DFT results

1. Ca2RhAg (space group Fm-3m): DFT (r2SCAN) E<sub>f</sub> -0.30 eV/atom
2. SrZnIn (space group P-6m2): DFT (r2SCAN) interband ε<sub>2</sub> at 0.5 eV 7.9, interband ε<sub>2</sub> at 0.75 eV 19, interband ε<sub>2</sub> at 1 eV 28, interband ε<sub>2</sub> at 1.25 eV 25, interband ε<sub>2</sub> at 1.5 eV 20, interband ε<sub>2</sub> at 2 eV 13
3. LiTlCeBr<sub>6</sub> (space group P-31c, #163): r²SCAN+rVV10 shifted to the HSE06 gap ordinary refractive index at 589 nm 2.69, refractive index at 589 nm for light polarized along c 2.48
4. MgZn<sub>4</sub>Ga<sub>5</sub> (space group C2/m, #12): DFT (r2SCAN) interband ε<sub>2</sub> at 3 eV 15, interband ε<sub>2</sub> at 5 eV 2.7